- triclinic BaBS$_3$ (space group No. 1): HSE06 theoretical E$_g$ (direct) 3.46 eV, theoretical E$_g$^SOC 3.29 eV